| Crystal | Symmetry | System | Theory | Volume [Å³/atom] |
|---|---|---|---|---|
| Pt4SeS3 | I-42m | - | PBEsol | 19 |
| BaCuSeF | P4/nmm | - | r2SCAN | 20 |
| Ba4H4At3Cl | I4mm | - | PET-MAD-S 1.6 (machine-learned potential) | 31 |
| InAu2Sb | R-3m | - | optB86b-vdW | 23 |
| Ag2Au2SnSb | P4mm | - | PET-MAD-S 1.6 (machine-learned potential) | 21 |
| ZnMoN2 | P63/mmc | -0.5% biaxial strain in the (0001) plane | LDA | 9 |
| Ca4NSbTe | Cmcm | - | PBEsol | 25 |
| HfSiC2 | R3m | - | SevenNet-0 (machine-learned potential) | 13 |